Formula	Symmetry	System	Method	Result	expt.
1T-iron ditelluride	-	double counting: fixed, kelvin: 600	PBEsol+DMFT at 600 K with a fixed double counting, paramagnetic	paramagnetic DMFT band gap 0.0 eV; effective mass enhancement from dynamical mean-field theory 3.50; linear specific-heat coefficient γ (DMFT, per f.u.) 44.8 mJ/(mol K²); largest PM-state long-lived site magnetic moment along one axis calculated with DMFT 1.70 μB; largest equal-time local moment ⟨m_z²⟩^(1/2) from dynamical mean-field theory (DMFT) 2.29 μB	FeTe2 (marcasite, Pnnm): band gap 0.92 eV (polycrystal, thermal gap, from data above 600 K)
V₂Fe₃RuBeSi	Pmm2	u: 1.0, j: 0.1, double counting: fixed, bands: pbesol, kelvin: 600	PBEsol+DMFT at 600 K with U = 1 eV, J = 0.1 eV and a fixed double counting, paramagnetic	paramagnetic DMFT band gap 0.0 eV; largest PM-state long-lived site magnetic moment along one axis calculated with DMFT 0.03 μB; largest equal-time local moment ⟨m_z²⟩^(1/2) from dynamical mean-field theory (DMFT) 1.55 μB	-